Calculated properties

| compound | symmetry | system | functional | remark | result |
|---|---|---|---|---|---|
| amorphous Si$_{3}$N$_{4}$ with 4.3 NH$_{2}$/nm² and 4.3 NH/nm² | - | band of the symmetric Si-C stretch of CH3 bonded to Si (one mode per cell) at the reacting site after the step N-H* + SiMe3(NMe2) → N-SiMe3* + HNMe2, 1.2 nm² surface cell | rev-vdW-DF2 | such values missed their lab check in r2SCAN+rVV10; one small patch, and a learned potential made the glass; the product may have lower forms; less sure, as it couples to atoms that were held | harmonic vibrational wavenumber ν̃ 624 1/cm |
| gallium nitride (GaN) | - | Li–F defect pair (Li$_{Ga}$–F$_{i}$), charge -2, spin 1/2, about Cs symmetry, nucleus: N with 4 Ga at 1.93 to 1.97 Å, 2.76 Å from the atom with the most spin | hybrid DFT (HSE06) | - | ¹⁴N Fermi contact hyperfine constant 13.2 MHz; ¹⁴N dipolar HFCC A$_{dip}$ (A∥ = A$_{iso}$ + 2A_dip) 3.61 MHz; C$_{Q}$(¹⁴N) 0.21 MHz; η$_{EFG}$ 0.60; Voronoi spin population of the atom 0.065 electrons; integrated s spin density inside the atomic PAW sphere 0.005 electrons |
| monoclinic ZrO2 | P21/c | Al on Zr's site next to Ga on Zr's site, in its lowest form at each charge | DD-r²SCAN | not checked against measurements | P$_{min}$ (q = -2, E$_{F}$ at VBM), lowest principal value of the elastic dipole tensor P$_{ij}$ (P > 0 for expansion) -19.9 eV; intermediate principal double-force moment of the defect (elastic dipole, positive = expansive), charge -2, Fermi level at the top of the valence band -3.0 eV; maximum principal elastic dipole, charge -2, E$_{F}$ − E$_{VBM}$ = 0 (positive for expansion) -0.5 eV |
| amorphous InGaZnO$_{4}$ slab bearing 6.9 OH per square nanometer of surface | - | band of the bend of OH bonded to two Zn (the lower in wavenumber of 2 such; one mode per cell) at the reacting site after the step O-H* + O-AlMe2* → (O)2AlMe* + CH4 (earlier: AlMe3 monomer binds at O-H and loses Me as CH4), 1.2 nm² surface cell | DFT (PBEsol) | not checked against measurements; one small patch, and a learned potential made the glass; another conformer than in r2SCAN+rVV10; the product may have lower forms | surface-normal component of the infrared intensity per cell 2.4 km/mol |